MACE-MPA-0 (machine-learned potential) predicts that Ti3AsN2 (P63/mmc) has an incompressibility of 201 GPa. HSE06 predicts that NbVAu2 (P4/mmm) has an incompressibility of 194 GPa.